DFT results

Compound	Symmetry	Functional	Linear pressure coefficient of E_g [meV/GPa]	Calculated change in band gap per unit volumetric strain [eV]	Calculated hydrostatic deformation potential of the lowest direct gap (dE/d ln V) [eV]	Bulk modulus B [GPa]
Sc2SrTe4	Pnma	r²SCAN+rVV10	-60.9	3.01	3.01	49.4
Zn7Ca2F18	P-1	r²SCAN	27.1	-1.73	-2.55	63.8